Computed values

TASK gives trigonal Li2SrPbAs2 (P-3m1) (cell parameters taken from Li2SrPbSb2) a median energy of optical excitations of 2.914 eV.

GGA-PBEsol predicts that rhombohedral YRbO2 (R-3m) has a median energy of optical excitations of 7.851 eV.

HSE gives rhombohedral NaCuAl2O4 (R-3m) (2/2 SL) a median energy of optical excitations of 13.32 eV.

WC gives rhombohedral NaAgGa2O4 (R-3m) (1/1 SL) a median energy of optical excitations of 5.342 eV.

GW (G₀W₀@HSE06) predicts that cubic strontium aluminum niobate (Sr2AlNbO6) (Fm-3m) has a median energy of optical excitations of 11.47 eV.

r²SCAN gives tetragonal KNaRb2Se2 (P4mm) a median energy of optical excitations of 5.477 eV.

HSE06+BSE predicts that tetragonal lead bismuth oxyiodide (PbBiO2I) (I4mm) has a median energy of optical excitations of 4.890 eV.

LAK gives cubic Ge6SiO8 (F-43m) a median energy of optical excitations of 6.882 eV.

AK13 gives tetragonal K2Cs2SSe (P4mm) a median energy of optical excitations of 7.808 eV.

DD-r2SCANH gives cubic LaSeCl (F-43m) (remark: doubtful: the result may have an error that comes from the set-up or the analysis) a median energy of optical excitations of 7.870 eV.

HSE gives RbK2OCl (P4/mbm) a median energy of optical excitations of 10.73 eV.

r2SCAN+D3(BJ) gives tetragonal KNaLi2Se2 (P4mm) a median energy of optical excitations of 6.662 eV.

r2SCAN+D4 predicts that tetragonal TlSb2O4Br (P4/mmm) has a median energy of optical excitations of 5.788 eV.

HSE06+BSE gives tetragonal RbInF2Cl2 (P4/mmm) (cell parameters taken from CsInF2Cl2) a median energy of optical excitations of 8.615 eV.

GGA-PBEsol gives cubic CaHfIrAl (F-43m) a median energy of optical excitations of 2.500 eV, a VRH Poisson's ratio of 0.309, a speed of sound (longitudinal, polycrystalline) of 4.509 km/s, a transverse acoustic velocity v_T in polycrystalline form of 2.371 km/s and a Debye temperature from elastic constants of 304.0 K.

MS2 predicts that tetragonal lithium peroxide (LiO) (P42/mnm) has a median energy of optical excitations of 9.059 eV.

GGA-PBEsol predicts that hexagonal NaAuF2 (P63/mmc) has a median energy of optical excitations of 3.899 eV.

AK13 gives ScCuO2 (C2/m) a median energy of optical excitations of 6.303 eV.

HSE06+BSE gives tetragonal CaAg2Se2 (I4/mmm) a median energy of optical excitations of 3.729 eV.

GGA-PBEsol gives tetragonal Sr3Lu2O5Te (P4/mmm) (cell parameters taken from Sr3Sc2O5Te) a median energy of optical excitations of 6.412 eV.

TASK gives hexagonal Mg5CdO6 (P-6m2) a median energy of optical excitations of 12.55 eV.

GGA-PBEsol predicts that tetragonal SrMg2Sb2 (I4/mmm) has a median energy of optical excitations of 2.766 eV.

AK13 predicts that tetragonal CaHgF4 (P4/mmm) has a median energy of optical excitations of 12.19 eV.

HSE gives cubic Rb2NaScCl6 (Fm-3m) (remark: doubtful: two programs disagree under PBEsol) a median energy of optical excitations of 11.24 eV.